Simulation summary

Cd(OCN)2 [P-3m1, no. 164] by r2SCAN, of the electrons alone => birefringence 0.216, refractive index 1.634
Pd2HgP2S2 [P21/c, no. 14] by r2SCAN, of the electrons alone, at long wavelengths => birefringence 0.466, refractive index 3.343
TaNbO5 [Cc, no. 9] by r2SCAN, of the electrons alone => birefringence 0.238, refractive index 2.327
gallium(III) sulfide (Ga2S3) [Pmmn, no. 59] by r2SCAN, of the electrons alone => birefringence 0.249, refractive index 2.241 [measured: Ga2S3 (β, monoclinic, Cc): size of the birefringence 0.0239 (single crystal)]
Li2ZnCl4 [Pmn21] by r2SCAN, of the electrons alone, at long wavelengths => birefringence 0.014, refractive index 1.617
SnGeTe2 [R3m] by r2SCAN, of the electrons alone, at long wavelengths => birefringence 0.461, refractive index 6.330
LiV2O6H [P2/c, no. 13] by r2SCAN, of the electrons alone, at long wavelengths => birefringence 0.354, refractive index 2.248
NaInAl2Te4 [I422] by r2SCAN, of the electrons alone => birefringence 0.069, refractive index 3.045
CsBe2(BO3)F2 [R32] by r2SCAN, of the electrons alone, at long wavelengths => birefringence 0.058, refractive index 1.505 [measured: size of the birefringence 0.058 (at 1014 nm)]
magnesium indium telluride (MgIn2Te4) [I-4, no. 82] by r2SCAN, of the electrons alone, at long wavelengths => birefringence 0.032, refractive index 2.747
BiMgO2Br [Cmcm] by HSE06, of the electrons alone, at long wavelengths => birefringence 0.061, refractive index 2.070
CuZnP [F-43m, no. 216] by HSE06, of the electrons alone, at long wavelengths => birefringence 0.000, refractive index 3.870
BeThN2 [I-42d, no. 122] by r2SCAN, of the electrons alone => birefringence 0.138, refractive index 3.029
cadmium cyanamide (CdCN2) [R-3m, no. 166] by r2SCAN, of the electrons alone => birefringence 0.650, refractive index 2.037
tungsten oxytrichloride (WOCl3) [Imm2, no. 44] by r2SCAN, of the electrons alone, at long wavelengths => birefringence 0.361, refractive index 2.206
Rb2TeI2Cl4 [I4/m, no. 87] by r2SCAN, of the electrons alone, at long wavelengths => birefringence 0.292, refractive index 1.949
perite PbBiO2Cl by HSE06, of the electrons alone, at long wavelengths => birefringence 0.117, refractive index 2.217
SbI3 [Cc] by r2SCAN, of the electrons alone => birefringence 0.430, refractive index 2.678 [measured: SbI3 (R-3): size of the birefringence 0.46 (single crystal, at 700 nm, 295 K, uniaxial negative), refractive index 2.78 (at 589 nm, 298 K)]
Ga2SnSiS6 [P1, no. 1] by r2SCAN, of the electrons alone, at long wavelengths => birefringence 0.192, refractive index 2.413
potassium sodium niobate (KNaNb2O6) [R3, no. 146] by r2SCAN, of the electrons alone, at long wavelengths => birefringence 0.081, refractive index 2.216 [measured: Na0.5K0.5NbO3 (alloy, Amm2): refractive index 2.247 (film, at 670 nm, in the basal plane, 298 K, waveguide refractometry)]
HfNF [R-3m, no. 166] by r2SCAN, of the electrons alone, at long wavelengths => birefringence 0.284, refractive index 2.256
Ca2(CN2)I2 [C2/m, no. 12] by r2SCAN, of the electrons alone, at long wavelengths => birefringence 0.183, refractive index 1.856
Na6ZnS4 [P63mc, no. 186] by r2SCAN, of the electrons alone, at long wavelengths => birefringence 0.016, refractive index 1.903
KTlCl2 [P4/mmm] by r2SCAN, of the electrons alone, at long wavelengths => birefringence 0.004, refractive index 1.816
OsAsP [Pmn21, no. 31] by r2SCAN, of the electrons alone, at long wavelengths => birefringence 0.508, refractive index 4.119
KICl4 [I4/mcm] by r2SCAN, of the electrons alone, at long wavelengths => birefringence 0.221, refractive index 1.859
ZrTi(CN2)N2 [P3m1] by r2SCAN, of the electrons alone, at long wavelengths => birefringence 0.253, refractive index 2.750
Y2AsO3F3 [P-1, no. 2] by r2SCAN, of the electrons alone, at long wavelengths => birefringence 0.106, refractive index 1.709
KZnAs [P63/mmc, no. 194] by r2SCAN, of the electrons alone, at long wavelengths => birefringence 1.122, refractive index 2.876
La2MoO6 [I-42m, no. 121] by r2SCAN, of the electrons alone => birefringence 0.001, refractive index 1.971
BaPdS2 [Cmcm] by r2SCAN, of the electrons alone, at long wavelengths => birefringence 0.684, refractive index 2.654
WO2(SO4) [Pc, no. 7] by r2SCAN, of the electrons alone => birefringence 0.359, refractive index 1.868